Computed values

In3N2P in P1, substitutional Ge impurity at the N site (GeN) (site 3 of 4), 1/8 substitution by r2SCAN0 (remark: doubtful) => net spin magnetization integrated over the cell 0.500 μ_B, maximum spin magnetic moment on a single atom 0.279 μ_B
La2PbSnO6 (lanthanum lead tin oxide) in R3, substitutional N impurity at the O site (NO) (3-fold site), 1/24 substitution by r2SCAN+rVV10 => net spin magnetization integrated over the cell 1 μ_B, maximum spin magnetic moment on a single atom 0.287 μ_B